{"compound": "Fe-Cu compound FeCu7", "space_group": "I4/mmm, no. 139", "method": "r²SCAN", "net moment [μB per atom]": 0.41}
{"compound": "Co-Ni-Sn compound Co2NiSn", "space_group": "P4/mmm, no. 123", "method": "GAM", "net moment [μB per atom]": 0.82}
{"compound": "Mn4P3", "space_group": "C2/m", "method": "SOGGA", "net moment [μB per atom]": 1.25}
{"compound": "Mn-Al compound MnAl", "space_group": "Pm-3m, no. 221", "system": "+1.5% uniaxial deformation along [111], cell otherwise fixed", "method": "PBEsol+SOC", "net moment [μB per atom]": 0.94}
{"compound": "titanium vanadium oxide (TiVO4)", "space_group": "I-4m2, no. 119", "method": "LAK", "net moment [μB per atom]": 0.17}
{"compound": "Gd-Y-Cd compound Gd3YCd12", "space_group": "P-6m2, no. 187", "method": "GGA-PBEsol", "net moment [μB per atom]": 1.37}
{"compound": "NaTbO2", "space_group": "C2/m", "system": "P2/m order with 50% unlike pairs", "method": "GGA-PBEsol", "net moment [μB per atom]": 1.50}
{"compound": "Co-Ni-Cu compound CoNi5Cu4", "space_group": "P4/mmm, no. 123", "system": "-2.4% uniaxial deformation along [100], cell otherwise fixed", "method": "GGA-PBEsol", "net moment [μB per atom]": 0.29}
{"compound": "plutonium copper silicide (PuCu2Si2)", "space_group": "I4/mmm, no. 139", "method": "r2SCAN+SOC", "net moment [μB per atom]": 0.00}
{"compound": "sodium praseodymium ruthenium hydride (NaPrRuH6)", "space_group": "F-43m, no. 216", "method": "PBEsol+U+SOC", "net moment [μB per atom]": 0.21}
{"compound": "Fe-Pd-Ni compound FePd4Ni4", "space_group": "I4/mmm, no. 139", "system": "-1.5% isotropic strain within the (110) plane", "method": "r²SCAN", "net moment [μB per atom]": 0.84}
{"compound": "magnesium vanadium oxide (MgV5O12)", "space_group": "C2, no. 5", "method": "HSE12s", "net moment [μB per atom]": 0.17}